Calculated properties

formula	symmetry	theory	result
Sc-Ti compound Sc₅Ti	Cmmm	r²SCAN	magnetisation 0.17 T; spin polarisation at Fermi level 19 %
TlAgNpBr₆ (thallium silver neptunium bromide)	P-31c	r²SCAN+rVV10	magnetisation 0.11 T
In₂VCl₅ (indium vanadium chloride)	Imm2	r²SCAN+U+rVV10	magnetisation 0.098 T
ScZr2In3	Cmmm	r²SCAN	magnetisation 0.087 T; spin polarisation at Fermi level 8 %